Q: What does LAK on r2SCAN geometries give for a Zn atom (bonded to 5 O; 3.60 Å from the defect) at an O vacancy holding one H (charge +1; as H on metal; the missing O was bonded to 4 Zn; nearest metals Zn at 1.9 Å, Zn at 2.0 Å, Zn at 2.0 Å, Zn at 2.4 Å and Zn at 3.1 Å) in amorphous GaZnO_x (Ga/Zn = 1/5) (remark: such values missed their lab check; a learned potential made the glass)?
A: The ⁶⁷Zn quadrupolar coupling constant C_Q is 18.6 MHz.